DFT results

[scalar-relativistic PBE0] an isolated pair of neutral Rh and Pt atoms, lowest electronic state found, relative to the separate atoms (remark: not checked against measurements; lacks spin-orbit coupling, which matters here): interaction energy (1.1 Å apart) = 155.1 eV, interaction energy (1.2 Å apart) = 96.38 eV, interaction energy (1.3 Å apart) = 60.22 eV, interaction energy (1.4 Å apart) = 36.37 eV, interaction energy (1.5 Å apart) = 21.35 eV, interaction energy (1.6 Å apart) = 11.90 eV
[rev-vdW-DF2] CH₂OH(ads) → HCHO(ads) + H(ads) on the Mo(321) surface (remark: this method missed its lab check): activation barrier from the adsorbed reactant = 0.54 eV
[DFT-HSE06] fluorite CaF₂, Ca-site Li (Li_Ca), each chemical potential set to the energy per atom of the pure element (remark: not checked against measurements): formation energy with Fermi level in mid gap = 4.30 eV, most stable charge with Fermi level in mid gap = -1 e, formation energy with Fermi level at valence band top (charge +1) = 6.97 eV, formation energy with Fermi level at valence band top (charge 0) = 7.62 eV, formation energy with Fermi level at valence band top (charge -1) = 9.02 eV
[r2SCAN+rVV10//rev-vdW-DF2] N–O bond cleavage in adsorbed NO on Rh(111), leaving N* and O* (remark: the same calculation in rev-vdW-DF2 missed its lab check; the slab's lower magnetic state isn't used): activation barrier from the adsorbed reactant = 1.53 eV
[PBE0-D3(BJ)//ωB97X-D3(BJ)] F⁻ formation from gaseous GeHFCl₂ by electron-induced ion-pair dissociation, leaving GeHCl₂⁺ (remark: not checked against measurements): thermochemical threshold energy at 0 K = 10.09 eV
[HSE06 ΔSCF on r2SCAN+rVV10 geometries] Si0.5Ge0.5(100), with OH on each dimer's Si and H on its Ge, on alternate sides of the row, O atom (in C2H4O2; bonded to H and C; accepting an H bond from O) of reacted acetic acid (inserted into a surface Ge-Si bond), coverage 0.82 per nm² (remark: one random arrangement of the alloy; other products may be lower): core-level O 1s binding energy (from the vacuum level of the adsorbate-free surface, calibrated to one measured line) = 537.57 eV
[DLPNO-CCSD(T)/CBS//B3LYP-D4 plus ωB97M-V/SMD solvation] the aqueous cleavage of the Si-O bond of SiH2(OH)-OSiH3 (a cluster model of hydrogen silsesquioxane) by water, 3 further explicit waters, in pure water, an alternative to the lowest path found, associative path (remark: this method missed its lab check; the vibrations don't confirm a saddle): Gibbs energy barrier at 25 °C (largest rise from the reactants or any minimum reached first) = 94.2 kJ/mol
[rev-vdW-DF2] hydrogenation of hfac* by CH₃OH* to hfacH* and CH₃O* on Ir(111), Hhfac: hexafluoroacetylacetone (enol), hfac: hexafluoroacetylacetonate (remark: not checked against measurements): reaction energy (each species adsorbed separately) = 0.13 eV
[r2SCAN+rVV10] bare bixbyite In₂O₃(111) slab, etch step CH3Cl(g) → CH3 (on 1 O) + Cl (on 2 In) (CH3Cl breaking its C-Cl bond), cell area 1.78 nm²: Cl-C distance at the transition state (a bond that the reaction breaks) = 2.45 Å, lower bound on the transition state's imaginary frequency = 460 cm-1
[LAK on r2SCAN geometries] amorphous InGaZnO4 of low density (5.24 g/cm³), O atom (bonded to 1 In and 2 Ga; 3.81 Å from the defect) at interstitial H (charge -1; as a hydroxyl; nearest metals Zn at 2.7 Å, In at 2.7 Å, Ga at 3.0 Å, Ga at 3.1 Å and In at 3.2 Å) (remark: such values missed their lab check; a learned potential made the glass; metals trap two of the electrons, and in HSE06 such forms are almost never as stable as charge +1; includes a lasting rearrangement of the glass): quadrupole coupling C_Q of ¹⁷O = 5.31 MHz
[optB88-vdW//rev-vdW-DF2] formation of CH₄* and Pt* from Pt(CH₃)* and H* on the Si-terminated (011) surface of PtSi (lattice constants b < a < c) (remark: this method puts whole depositions too far uphill): reaction energy (each species adsorbed separately) = 0.50 eV
[CCSD(T)//ωB97X-D3(BJ)] the gas-phase dissociative ionization e⁻ + GaCl(NH3) → Ga(NH3) + Cl⁺ + 2 e⁻ (remark: not checked against measurements): thermochemical threshold energy at 0 K = 17.66 eV
[PBEsol + defect scattering theory] intermetallic Ni₅Al₃ (space group #65), Al vacancy (V_Al), Al site at Wyckoff position 2b, cell with a < b (remark: not checked against measurements): residual resistivity in the dilute limit (averaged over directions) = 12.3 μΩ cm per at.%
[RPBE on rescaled r2SCAN geometries] additional O atom in a-Ta₄N, mean over cells, most stable site half filled in equilibrium with ideal triplet O2 gas (remark: not checked against measurements; a most stable site has a host atom moved to another place, and a lower one may have been missed; a learned potential made the glass): log10 of the gas pressure in bar (25 °C) = -111.5, log10 of the gas pressure in bar (100 °C) = -87.2, log10 of the gas pressure in bar (400 °C) = -44.1
[ωB97M(2)//PBE0-D3(BJ)] gas-phase reaction TaF5 → TaF4 + F: bond dissociation enthalpy at 298 K = 576.5 kJ/mol
[PBEsol on r2SCAN geometries] gallium nitride GaN (space group #186), interstitial Li at the inversion domain boundary of the type IDB* on (10-10), in the q = +1 charge state (remark: not checked against measurements): segregation energy (on the lowest site in the fault, negative if bound) = -0.362 eV
[transition-state theory on r2SCAN+rVV10] clean (0001) surface of ruthenium, tris(dimethylamino)silane adsorbed on a full inhibitor layer of (dimethylamino)trimethylsilane (bound by SiMe3(NMe2) → SiC5H14N* + ½ H2; 1.9 per nm²), surface cell area 1.57 nm² (remark: not checked against measurements; with estimated vibrations): log10 of the rate constant of molecular desorption in s⁻¹ (150 °C) = 12.8
[PW6B95-D3(BJ) on a saddle from the learned potential OrbMol-v2] gas-phase abstraction Pt(MeCp)(CH3)3 + Cl → Pt(MeCp)(CH2)(CH3)2 + HCl (remark: not checked against measurements; DFT didn't confirm this saddle): transition-state electronic energy relative to the separated reactants (doublet path) = -49.3 kJ/mol
[B2GP-PLYP-D3(BJ)//ωB97X-D3(BJ)] dissociative electron ionisation of isolated CH₃CHFCH₃ to CH₃CHFCH₂⁺ + H + 2e⁻ (cation rearranged), parent molecule: 2-fluoropropane (remark: this method's mean absolute error is over its lab check's limit): thermochemical threshold energy at 0 K = 11.13 eV
[r2SCAN+rVV10//rev-vdW-DF2] the reaction CH3N(CH2)CHC(CH2)O* → CH3NCHC(CH2)O* + CH2* on Ni-terminated δ-Ni2Si(100) (axes b < a < c) (remark: not checked against measurements): reaction energy (each species adsorbed separately) = -0.27 eV
[HSE06-D3(BJ)//r2SCAN+rVV10] (0001)-oriented β-Si₃N₄ covered by OH and NH species at respective areal densities of 6.0 and 6.0 per nm², etch step (*N)2(*NH)Si(OH) + HF(g) + HF(g) → (*N)2(*NH)SiF + HF(g) + H2O(g) (HF replacing OH, with a second HF as the proton's relay), cell area 1.50 nm² (remark: one edge is a state of the slab's back; the surface is metastable, as it has a lower form): calculated gap of the thin slab with its surface states (before the step) = 5.02 eV, highest occupied level of the slab (before the step, relative to vacuum) = -7.26 eV, lowest unoccupied level of the slab (before the step, relative to vacuum) = -2.24 eV, calculated gap of the thin slab with its surface states (after the step, with any gaseous product gone) = 5.01 eV, highest occupied level of the slab (after the step, with any gaseous product gone, relative to vacuum) = -7.22 eV, lowest unoccupied level of the slab (after the step, with any gaseous product gone, relative to vacuum) = -2.21 eV
[HSE06-D3(BJ)//r2SCAN+rVV10 with a CCSD(T) cluster correction] a-SiO₂ with Si-CH₃ species at an areal density of 4.1 nm⁻², etch step (*O)2Si(CH3)2 + HF(g) + NH3(g) → (*O)2SiF(CH3) + CH4(g) + NH3(g) (HF replacing CH3, with NH3 as the proton's relay), site: Si, initial bonds: O 1.64 Å, O 1.65 Å, C 1.84 Å, C 1.85 Å, bond broken: 1.84 Å, cell area: 1.45 nm² (remark: r2SCAN+rVV10 missed its lab check on barriers; a higher saddle may lie on the way; may include the release of crowding strain; one patch of a glass that a learned potential made; one site of one small amorphous model): activation barrier (from the adsorbed state) = 1.62 eV, transition-state energy (relative to the separated reactants) = 0.66 eV, reverse barrier (from the adsorbed products) = 3.01 eV
[non-spin-polarized r2SCAN+rVV10//rev-vdW-DF2 in VASP] splitting of CH₃C(CH)CH₂* into co-products CH₃CCH* and CH₂* on the (111) face of copper (remark: the same calculation in rev-vdW-DF2 missed its lab check; these minima needn't be the lowest): forward barrier from the local minimum just before the transition state = 1.522 eV, reverse barrier from the local minimum just after the transition state = 0.242 eV
[DD-PBE0 on HSE06 geometries] diamond cubic Si, Ge-vacancy complex (V_Si–Ge_Si), q = -1, S = 3/2, approximately C_3v symmetry (remark: such values missed their lab check; the ground state is unsure; not corrected for spin contamination; values under 150 MHz may be the supercell's): zero-field splitting D (spin-spin part only) = 88 MHz, size of the zero-field splitting E (spin-spin part only) = 0.00 MHz
[r2SCAN+rVV10] Mo(NMe2)4 adsorbed on bare Co(0001), 0.68 intact molecules per nm²: deformation energy of the surface = 0.68 eV, deformation energy of the adsorbate = 2.83 eV, interaction energy of the deformed adsorbate and surface = -6.44 eV, nonlocal dispersion term of the adsorption energy = -1.31 eV
[PBE0-D3(BJ)//ωB97X-D3(BJ)] gas-phase dissociative electron attachment e⁻ + Hf(NMe2)3(OH) → Hf(NMe2)3 + OH⁻ (remark: not checked against measurements): thermochemical threshold energy at 0 K = 4.02 eV
[DFT-r2SCAN] 4H-SiC, B interstitial (Bᵢ) (remark: the spin is unsure; a lower state may be missing): unpaired electrons (charge +3) = 0.0, unpaired electrons (charge +2) = 1, unpaired electrons (charge +1) = 0.0, unpaired electrons (charge -1) = 0.0, local moment on the B atom (charge +2, in its PAW sphere) = 0.29 μB
[ωB97M-V//ωB97X-D3(BJ)] gaseous Ta(allyl)Cl4, name: (allyl)tetrachlorotantalum: Ta 5d share of the extra electron's orbital in the relaxed anion = 64 %, Cl 3p share of the extra electron's orbital in the relaxed anion = 18 %, C 2p share of the extra electron's orbital in the relaxed anion = 8 %, H 1s share of the extra electron's orbital in the relaxed anion = 4 %, share of the extra electron's orbital in the relaxed anion that lies outside the free atoms' occupied shells = 6 %, root-mean-square radius of the extra electron's orbital in the relaxed anion = 1.8 Å
[ωB97M-V/SMD//B3LYP-D4] aqueous cleavage of the Si-O bond of Si(OH)-O at a corner of the cage Si4O6, whose other corners bear H (a cluster model of SiO2) by OH⁻, 3 extra explicit H2O, [etchant] = 1 M, associative pathway (remark: this method missed its lab check): gas-phase electronic part of the Gibbs energy barrier at 25 °C = 56.4 kJ/mol, continuum solvation part of the Gibbs energy barrier at 25 °C = 10.3 kJ/mol, zero-point part of the Gibbs energy barrier at 25 °C = -6.3 kJ/mol, thermal enthalpy part of the Gibbs energy barrier at 25 °C = -3.9 kJ/mol, entropic (-TΔS) part of the Gibbs energy barrier at 25 °C = 8.3 kJ/mol
[r2SCAN+rVV10] clean (110) surface of tungsten, reaction WCl5 → WCl4* + Cl* at a full inhibitor layer of aniline (bound by aniline → C6H6N* + ½ H2; 2.0 per nm²), surface cell area 1.48 nm² (remark: not checked against measurements; from a constrained structure, not a true saddle; the inhibitors move aside, over an unknown barrier): transition-state energy (relative to the separated reactants) = -3.96 eV, activation barrier (from the adsorbed state) = 0.67 eV
[ωB97X-D3(BJ)] gaseous SnCl3I⁺, doublet, cation of: trichloroiodotin: zero-point energy = 0.117 eV, lowest harmonic wavenumber = 36 cm-1, highest harmonic wavenumber = 458 cm-1
[B2GP-PLYP-D3(BJ)//ωB97X-D3(BJ)] gas-phase ion-pair formation e⁻ + SiEt → Si⁻ + C2H5⁺ + e⁻ (remark: not checked against measurements): thermochemical threshold energy at 0 K = 9.57 eV